DFT results

Calculations on the reaction Ru* + Hhfac(g) → Ru(hfac)* + 0.5 H2(g) at the added Ru atom (originally bonded to 3 Ru) on adatom-bearing Ru(0001) (1.57 nm² slab cell) with RPBE//r2SCAN+rVV10 (remark: not checked against measurements; its electronic state is in doubt) yield a reaction energy of the ligand's uptake of 0.56 eV. Calculations on the reaction Hf* + F* + H2(g) → HfH* + HF(g) at a top Hf atom (originally bonded to 6 F) on (100) surface of HfF4 (1.52 nm² slab cell) with HSE06-D3(BJ)//r2SCAN+rVV10 (remark: not checked against measurements) yield a reaction energy of the ligand's uptake of 2.08 eV.